compound  space group  system  method  energy of substitution [eV]
V2CrMn  P4/mmm  Mo substituting for Mn, 1 in 8  r2SCAN  0.46